Calculated properties

We ran HSE06 on Ni2PtAgCu4 (Pmm2) and found that its theoretical band gap is 0.0 eV.
When the point defect Hg_In in fluorite-type AuIn2 (1 in 16) is calculated with r2SCAN, the near-Fermi-level density of states (DOS, window half-width ≈ 0.4 eV) is 0.316 states/eV per atom.
When the point defect Ge_Ga in tetragonal BaMnGa3 (P4/mmm) (1 in 18) is calculated with r2SCAN (remark: doubtful: the k-mesh, or the interpolation on it, may be too coarse), the unit-cell edge length a is 4.823 Å and the cell parameter along the c axis is 4.805 Å.
We ran r2SCAN+rVV10 on MgNi (P63/mmc) (remark: doubtful: it includes the strain energy of another functional's geometry) and found that its heat of formation is -0.1 eV/atom.